orthorhombic PdSe2, Si at infinite dilution / r2SCAN+rVV10 (remark: it replaces Se) / enthalpy of dissolution per solute atom at saturation: 1.39 eV / volume change of the host lattice: -4.3 Å³ per solute atom
triclinic Mg4TiN4 (P-1), Ti-on-Mg antisite, 2i site at (0.25, 0.74, 0.5) / DD-RSH-CAM (remark: further charges may be stable) / double donor level (2+/+) above Ev: 2.19 eV / double donor level (2+/+) below Ec: 1.06 eV
Nb0.75V2.25B4 (Immm), random alloy / r2SCAN / formation energy: -0.82 eV per atom
full-Heusler Ru2CrGe(100) slab, CrGe termination above 2 Ru, from the bulk band edges / r2SCAN / valence band maximum below the vacuum level: 3.09 eV
cubic C (Fd-3m), substitutional In dopant, defect formation energy minimized over growth conditions / r2SCAN with HSE06 band edges / energy of formation for net charge +2 with the electron chemical potential at the VBM: 14.23 eV / energy of formation for net charge +1 with the electron chemical potential at the VBM: 14.32 eV / energy of formation for net charge 0 with the electron chemical potential at the VBM: 15.29 eV / energy of formation for net charge -1 with the electron chemical potential at the VBM: 17.13 eV
orthorhombic BaIn(110) slab (Cmcm), Ba termination above In, Ba and In / r2SCAN / Δz of surface Ba (positive away from the slab center): 0.03 Å
perovskite CaZrS3 (Pnma), Ni on Zr's site / r2SCAN with HSE06 band edges (remark: further charges may be stable) / number of unpaired electrons (q = 0): 0.00 / number of unpaired electrons (q = -1): 1 / number of unpaired electrons (q = -2): 2
monoclinic CdC6O4Cl2·3H2O(011) slab (C2/c), O (out of OH) termination above H (out of OH) and Cl, from the bulk band edges / HSE06 / valence band maximum below the vacuum level: 7.02 eV
monoclinic C4H7LiO2 (P2_1/c) / r2SCAN+rVV10 / energy of exfoliation: 8.7 meV/Å^2 / exfoliation energy per atom: 7 meV/atom / monolayer ionization energy: 6.41 eV / monolayer EA: 0.72 eV / layer height h from lowest to highest nucleus: 10.90 Å
triclinic ordered Ba0.25Sr0.75CoO3(011) slab (P1), BaSr termination above 2 O, from the bulk band edges / r2SCAN+U / electron affinity: 2.66 eV
trigonal BaAg2MgV2O8 (P-3) / r2SCAN with HSE06 band edges / depth of the n-type pinning level below EC: 2.29 eV
monoclinic TiSnO3 (P2_1/m), Ti vacancy / r2SCAN+rVV10 with HSE06 band edges (remark: further charges may be stable) / donor level (+/0) above Ev: 0.38 eV / donor level (+/0) below Ec: 2.70 eV / transition level (0/2-) above Ev: 0.71 eV / transition level (0/2-) below Ec: 2.38 eV / transition level (2-/4-) above Ev: 2.17 eV / transition level (2-/4-) below Ec: 0.92 eV
rhombohedral NaHf2(AsO4)3 (R-3c), Na-on-Hf antisite / r2SCAN with HSE06 band edges (remark: further charges may be stable) / zero-phonon line for electron capture in charge state -2: 3.98 eV / lattice relaxation energy for electron capture by the -2 charge state: 1.45 eV / mean energy of the phonons coupled to electron capture by a center of charge -2: 71 meV / classical ΔEb for nonradiative electron capture at charge -2: 1.11 eV / peak photon energy emitted if electron capture by the -2 charge state is radiative: 2.53 eV / FWHM at 300 K of the luminescence from electron capture by a centre of charge -2: 0.81 eV
hexagonal CaLa5In3(10-11) slab (P-62m), Ca termination above LaIn / r2SCAN / work function: 2.88 eV
trigonal AlGeP(10-11) slab (P3m1), Al termination above P / r2SCAN / work function: 5.10 eV
monoclinic Ba2CrO5(100) slab (C2/m), O termination above Cr / r2SCAN / mean in-plane tensile surface stress: -0.3 N/m
hexagonal Zr5Pb3Sb(10-10) slab (P6_3/mcm), Zr termination above Zr and Pb / r2SCAN / work function: 3.76 eV
orthorhombic K2BeF4(100) slab (Pnma), K (out of KF) termination above F (out of KF), K, 3 F, Be, Be, 3 F, K, KF, KF and K, from the bulk band edges / HSE06 / electron affinity: -1.23 eV
orthorhombic CuHgSeBr (Pmma), F at the Se position, assuming phase equilibrium with the bulk decomposition products / r2SCAN+rVV10 with HSE06 band edges / energy of formation for net charge +1 with the electron chemical potential at the VBM: 0.87 eV / energy of formation for net charge 0 with the electron chemical potential at the VBM: 1.16 eV / energy of formation for net charge -1 with the electron chemical potential at the VBM: 2.04 eV / energy of formation for net charge -2 with the electron chemical potential at the VBM: 4.12 eV / energy of formation for net charge -3 with the electron chemical potential at the VBM: 6.02 eV
orthorhombic YCuS2 (Pnma), H interstitial / DD-RSH-CAM / transition level (+/-) above Ev: 2.01 eV / transition level (+/-) below Ec: 1.09 eV
cubic ordered CdTe0.875Se0.125 (F-43m), Se-on-Cd antisite, 16e site at (0.13, 0.13, 0.13), most favorable growth conditions for the defect / r2SCAN+rVV10 with HSE06 band edges (remark: further charges may be stable) / energy of formation for net charge +2 with the electron chemical potential at the VBM: 1.44 eV / energy of formation for net charge +1 with the electron chemical potential at the VBM: 1.53 eV / energy of formation for net charge 0 with the electron chemical potential at the VBM: 1.83 eV
orthorhombic ordered Mg0.5Cd0.5Te (Pmn2_1), Cd-on-Te antisite, at (0, 0.08, 0.37), Wyckoff 2a / r2SCAN+rVV10 with HSE06 band edges (remark: further charges may be stable) / number of unpaired electrons (q = +2): 0.00 / number of unpaired electrons (q = 0): 0.00 / number of unpaired electrons (q = -1): 1
W0.641Hf0.359S2 (R3m), random solid solution / r2SCAN+rVV10 (remark: The semilocal gap was 0.06 eV narrower at other k-points than at the end members' valleys, so the gap is too wide by about that) / enthalpy of mixing: 80.6 meV/atom / regular-solution coefficient of the mixing energy: 1.051 eV per shared site / crystal density: 7.05 g/cm³ / relative excess volume V^E/V_Vegard: -1.1 %
rhombohedral ordered Sr0.25Ca0.75Al2(10-11) slab (R3m), Al termination above Sr / r2SCAN / work function: 3.20 eV